First-principles data

Q: What does optB88-vdW//rev-vdW-DF2 give for the reaction Mo(N(CH3)2)* → Mo* + N(CH3)2* on Mo(110) precovered with 10.7 O per nm² (1.12 nm² cell) (remark: this method puts whole depositions too far uphill; the layer rearranges into a higher form than its reference, and a lower one may exist; the layer has a lower arrangement that the search missed)?
A: The energy of reaction with all species adsorbed separately is 0.29 eV.

Q: What does optB88-vdW//r2SCAN+rVV10 give for the reaction [C4H10O3P]* + Ru(tmm)(CO)3 → [C4H10O3P]Ru(tmm)(CO)2* + CO (Ru(tmm)(CO)3 = tricarbonyl(trimethylenemethane)ruthenium) at a full inhibitor layer of butylphosphonic acid (bound by BuPO3H2 + OH* → PC4H10O3* + H2O; 3.4 per nm²) on a-SiO2 with an OH site density of 4.1 sites/nm² (1.45 nm² cell) (remark: not checked against measurements; one patch of a glass that a learned potential made; the slab has a lower form)?
A: The reaction energy from the separated reactants to the adsorbed products is 0.28 eV and the overall reaction energy, separated reactants to separated products is 0.65 eV.

Task: estimate the RPBE//rev-vdW-DF2 result for the reaction CH2CHCCH2* + O* → CH2CCHCH* + OH* on the Ru(10-15) surface (remark: not checked against measurements).
Answer: energy of reaction with all species adsorbed separately 0.16 eV

Task: estimate the optB88-vdW//rev-vdW-DF2 result for the reaction NH3* + O* → NH2* + OH* on the Rh(211) surface (remark: not checked against measurements).
Answer: energy of reaction with all species adsorbed separately -0.45 eV

Task: estimate the rev-vdW-DF2 result for CH2C(CH2)C(CH2)CH2_ads → CH2C(CH)C(CH2)CH2_ads + H_ads on aluminum-terminated RuAl(100) (remark: not checked against measurements).
Answer: energy of reaction with all species adsorbed separately 1.34 eV

Task: estimate the RPBE//rev-vdW-DF2 result for the reaction Ir(C2H4)2(acac)* → Ir(C2H4)(acac)* + C2H4* on Ir(211) (acac: acetylacetonate) (remark: this method puts whole depositions too far uphill).
Answer: energy of reaction with all species adsorbed separately -2.54 eV

Task: estimate the r2SCAN+rVV10 result for the etch step *WO + *Cl → WOCl(g) (the W is an adatom, and takes Cl from the terrace) on Cl-covered W(110) (0.9 Cl atoms per nm² on the terrace) (1.13 nm² cell) (remark: not checked against measurements).
Answer: reaction energy to the adsorbed products, before desorption 0.86 eV and E_rxn to the adsorbed product (lowest-energy configuration found) -0.57 eV